Simulation summary

HSE06 hybrid DFT predicts that CaCd7O8 in P-6m2 (temperature: 300) has a HSE06 lattice thermal conductivity κ_lat in the c direction at 300 K from the phonon Boltzmann equation of 16.94 W m-1 K-1.
Boltzmann equation in r²SCAN predicts that Ba2SiTe4 in P21 has a mean fractional phonon linewidth at T = 300 K from r²SCAN Boltzmann transport calculations of 8.00 %.
r²SCAN+rVV10 predicts that Sm(OH)3 in P63/m has a B0 of 82 GPa.
DD-r²SCANH with spin-orbit coupling gives orthorhombic perovskite YScO3 a theoretical band gap of 7.29 eV. Experiment gives YScO3 (phase not stated) a band gap of 5.8 eV (film, co-sputtered on Ge).
Boltzmann equation in r²SCAN predicts that Ac2S3 in R-3c has a relative coherence contribution to the lattice thermal conductivity at 300 K (BTE, r2SCAN) of 3.29 %, an anisotropy factor κ_lat(max)/κ_lat(min) at T = 300 K from the BTE with the r2SCAN meta-GGA of 1.14, a κ_lat along the lowest-conductivity axis (T = 300 K, BTE, r²SCAN) of 3.12 W m-1 K-1, a mean fractional phonon linewidth at T = 300 K from r²SCAN Boltzmann transport calculations of 2.18 % and a r2SCAN direction-averaged lattice thermal conductivity κL at 300 K of 3.41 W m-1 K-1.
r²SCAN+rVV10 gives Pb6S5 in C2/m a formation energy of -0.51 eV/atom.
r2SCAN meta-GGA predicts that Pd3Te in I-4 has a magnetic moment of 0.00 Bohr magnetons per atom.
Ziman's formula (on r²SCAN's electron-phonon coupling, with PBEsol's spin-orbit correction) gives TaTeS in P21/m a temperature coefficient of the phonon-limited resistivity at 300 K of 0.352 % per K.